Simulation summary

crystal	symmetry	case	theory	result
SrMgAu2Zn2	P-3m1	-	PET-OMAD-S (machine-learned potential)	lowest q = 0 optical phonon frequency ν_opt (minus sign if imaginary) 54.47 1/cm
Ba3Nb2S7	I4/mmm	-	r2SCAN+SOC	mean density of states in a window of roughly ±0.4 eV centred on EF 0.261 states/eV per atom
LaOs2Ga2C	P4/mmm	-	HSEsol+SOC	mean density of states in a window of roughly ±0.4 eV centred on EF 0.397 states/eV per atom
MnFeAl4	P4/mmm	(101) surface, 11.3 Å film	PBEsol+DMFT	largest lasting magnetic moment of any d shell in the paramagnetic regime 2.859 Bohr magnetons; maximum short-time (τ = 0) d-shell moment 3.167 Bohr magnetons